| crystal | space group | functional | remark | formation energy from the elements [eV per atom] | measured |
|---|---|---|---|---|---|
| purple plague (AuAl2) | Fm-3m, #225 | r2SCAN | - | -0.5 | formation enthalpy -30.2 kcal/mol (298 K) |
| fluorite-type PtGa2 | Fm-3m, #225 | MS2 | - | -0.6 | - |
| ZrSi2C3 | P63mc | PBEsol | doubtful: it includes the strain energy of another functional's geometry | 0.0 | - |
| HfMoN2 | P-6m2 | PET-MAD-S 1.6 (machine-learned potential) | - | -1.1 | - |
| PbAl2ZrO6 | P4/mmm | LDA | doubtful: it includes the strain energy of another functional's geometry | -2.9 | - |
| niobium(V) oxide | Pbam, #55 | SevenNet-0 (machine-learned potential) | - | -2.5 | Nb2O5 (phase not stated): formation enthalpy -1905 kJ/mol, or -2.821 eV/atom (298 K) |
| AgCu2Sn | F-43m, #216 | RPBE | doubtful: it includes the strain energy of another functional's geometry | 0.2 | - |
| Cr6Fe16Si7 | Fm-3m, #225 | PBE | - | -0.1 | - |
| ZrGeSn2S4Se4 | P3m1, #156 | PET-OMat-S (machine-learned potential) | doubtful: it includes the strain energy of another functional's geometry | -0.6 | - |
| Na6SbBi | P-6m2, #187 | PBEsol | - | -0.4 | - |
| SrCuGaP2 | I-4m2, #119 | PET-OMat-S (machine-learned potential) | - | -0.6 | - |
| Sn2SeS | Pmc21 | PET-OMAD-S (machine-learned potential) | doubtful: it includes the strain energy of another functional's geometry | -0.5 | - |